Simulation summary

| crystal | symmetry | system | functional | remark | substitutional energy [eV] |
|---|---|---|---|---|---|
| Yb3InC | Pm-3m | Sn substituting for In, 1 in 8 | DFT-PBEsol | - | -1.05 |
| Ag2Al2STe3 | C2 | As substituting for S, 1 in 4 | MS0 | doubtful: it includes the strain energy of another functional's geometry | 1.74 |
| Ni3In | P63/mmc | Nb substituting for In, 1 in 6 | DFT-r2SCAN | doubtful: it includes the strain energy of another functional's geometry | -0.82 |
| trigonal ordered InTe0.125S0.25Se0.625 | #156 | point defect Cl_S (site 1 of 2), 1-in-6 replacement | PET-OMat-S+D3(BJ) (machine-learned potential) | - | -0.01 |